formula & space group & theory & result \\
\hline
cubic CsCuMoO₄ & No. 216 & HSE & net magnetic moment μ 0.00 μ_B/atom \\
tetragonal Ta₂Be₂Ge & No. 127 & r²SCAN & E_f -0.19 eV atom⁻¹ \\